[r2SCAN+rVV10] monoclinic Pb3Se2Br2 (C2/m): mean electron mass = 0.30 electron masses
[r2SCAN+rVV10] monoclinic Ho(C2O4)F·4H2O (C2/c): mean electron mass = 26.00 electron masses
[r2SCAN+rVV10] C18H26Mo4N6O14 (P-1): mean electron mass = 3.50 electron masses
[r2SCAN+rVV10] rhombohedral CsGdS2 (R-3m): mean electron mass = 0.53 electron masses
[r2SCAN+rVV10] monoclinic KLaP2Se6 (P2_1/c): mean electron mass = 2.10 electron masses
[r2SCAN+rVV10] monoclinic Cs3NdDy2Te6 (C2/m): mean electron mass = 0.46 electron masses
[r2SCAN+U] monoclinic CaYV2O6 (Pc): mean electron mass = 3.60 electron masses
[r2SCAN+rVV10] orthorhombic KBBr4 (Pmn2_1): mean electron mass = 1.30 electron masses